## surface obtained by adding 14.5 O atoms per nm² to bare Al(111), recoil ejection of O from the surface, single trajectory, topmost O bonded to 3 Al atoms of the slab and given 11.43 eV of kinetic energy along the outward normal, 0.83 nm² supercell, T = 0 K
r2SCAN molecular dynamics results
peak pull-back force F$_{max}$(O): 6.52 eV/Å
height gained by the oxygen atom at the force maximum: 0.89 Å
θ$_{exit}$ (from the surface normal, as the O comes clear): 1 °
kinetic energy of O parallel to the surface at the moment of escape: 0.00 eV
total kinetic energy of the slab atoms at the moment the O comes clear: 0.88 eV
maximum substrate atom displacement at the moment of O escape: 0.56 Å

## fluorinated wurtzite ZnO(0001), with 5.6 bridging F per nm², recoil ejection of O from the surface, single recoil event of 8.959 eV, O knocked outward at 0° to the surface normal, starting 1.69 Å below the highest atom, 4 O-Zn bonds to the substrate, 1.08 nm² supercell at 0 K
r2SCAN molecular dynamics results
peak pull-back force F$_{max}$(O): 4.48 eV/Å
height gained by the oxygen atom at the force maximum: 1.95 Å
θ$_{exit}$ (from the surface normal, as the O comes clear): 38 °
kinetic energy of O parallel to the surface at the moment of escape: 0.31 eV
total kinetic energy of the slab atoms at the moment the O comes clear: 0.82 eV
maximum substrate atom displacement at the moment of O escape: 0.55 Å